C6H8O4 (No. 2); r²SCAN+rVV10; mean Bader basin volume V_Bader of C 8.1 Å³; mean Bader basin volume V_Bader of H 5.6 Å³; mean Bader basin volume V_Bader of O 15.3 Å³